Calculated properties

r2SCAN+rVV10 run on low-cristobalite SiO2 (101) facet terminated by single silanols at 4.9/nm², surface O atom (bonded to Si, and to Cu of the adsorbate; 0.2 Å below the adsorbate-free surface's top heavy atom) beside the adsorbed product of the step O-H* + Cu(hfac)2 → O-Cu(hfac)* + Hhfac, coverage 0.61 per nm² (remark: the product may have lower forms) finished: bond length d(O-Si) = 1.60 angstrom, length of the O-Cu bond to the adsorbed species = 1.78 angstrom
r2SCAN run on GaAs, defect pair of an O-for-As substitution and a Si-for-Ga substitution, charge +2, Cs symmetry finished: O–Si bond length at the defect (64-site supercell, single k-point) = 1.634 angstrom, net integrated spin magnetization = 0 Bohr magnetons